First-principles data

1. cubic lead titanate: DFT (PBEsol) computed band-gap energy 1.60 eV